formula, space group, system, method, remark, result
AgCu₃Zn₄, "P4/mmm, #123", "Au_Cu center (site 3 of 3), site fraction 1/12", HISS, -, density of states within about 0.4 eV of the Fermi level 0.198 states/eV per atom
CoSc₂Si₂, "C2/m, #12", "V_Sc⁰ center (6-fold site), 30-atom supercell", r²SCAN, -, density of states within about 0.4 eV of the Fermi level 0.574 states/eV per atom
Bi₂Pt, "P3̄m1, #164", "Sb_Bi center, 16.7% Sb doping", GGA-PBEsol, -, density of states within about 0.4 eV of the Fermi level 0.558 states/eV per atom
Ta2TiCr3P3, Amm2, -, r²SCAN, -, density of states within about 0.4 eV of the Fermi level 0.429 states/eV per atom; shear modulus (Hill average) 144.2 GPa; Young's modulus (Hill average) 361.9 GPa; energy of mixing from TaCrP and TiCrP in the P-62m structure -28.09 meV/atom; Poisson's ratio (Hill average) 0.255; longitudinal speed of sound in a polycrystal 6.839 km/s
L10 FePt, -, "In_Fe center, site fraction 1/16", GGA-PBEsol, -, density of states within about 0.4 eV of the Fermi level 0.751 states/eV per atom; spin polarisation near the Fermi level -36.28 %; net spin moment of the cell 48.58 μB; largest spin moment on one atom 2.961 μB
La8Rh5Co, I-4, "Pd substituting for Rh (site 1 of 2), 1 in 10", r²SCAN+SOC, -, density of states within about 0.4 eV of the Fermi level 0.579 states/eV per atom
Al₉CaSr₄, "R3̄m, #166", "Oᵢ⁰ center, 28-atom supercell", r²SCAN+D3(BJ), -, density of states within about 0.4 eV of the Fermi level 0.377 states/eV per atom
Cu₄La₂MgSi₃, "P4̄m2, #115", "Ca_Mg center, site fraction 1/4", GGA-PBEsol, -, density of states within about 0.4 eV of the Fermi level 0.442 states/eV per atom
O₄PtRb₃, "I4/mmm, #139", -, HSE06, -, density of states within about 0.4 eV of the Fermi level 0.635 states/eV per atom
Sr2Zn5Sn3, P4mm, "neutral Sn-on-Zn antisite (next to 2 Sn and 2 Zn), 30-atom cell", HSE06, -, density of states within about 0.4 eV of the Fermi level 0.206 states/eV per atom
Ge₂MoSi₄W₂, "I4mm, #107", -, optB88-vdW, -, density of states within about 0.4 eV of the Fermi level 0.175 states/eV per atom
YHf2Zr3N6, C2/m, -, HSE06, -, density of states within about 0.4 eV of the Fermi level 0.258 states/eV per atom
AgAu₃Sr₂, "Cm, #8", -, GGA-PBEsol, -, density of states within about 0.4 eV of the Fermi level 0.324 states/eV per atom
GeMo₂Si₉W₃, "Fmm2, #42", -, r²SCAN+rVV10, -, density of states within about 0.4 eV of the Fermi level 0.104 states/eV per atom
AuMn₃N, "Pm3̄m, #221", "C_N center, site fraction 1/8", r²SCAN+rVV10, not the ground state, density of states within about 0.4 eV of the Fermi level 0.284 states/eV per atom; spin polarisation near the Fermi level -6.81 %; net spin moment of the cell 86.91 μB; largest spin moment on one atom 3.440 μB
Ca₄In₂O, "I4₁/amd, #141", -, GGA-PBEsol, -, density of states within about 0.4 eV of the Fermi level 0.334 states/eV per atom; shear modulus (Hill average) 36.54 GPa; Young's modulus (Hill average) 87.40 GPa; elastic constant C11 89.56 GPa; elastic constant C12 24.13 GPa; elastic constant C13 31.49 GPa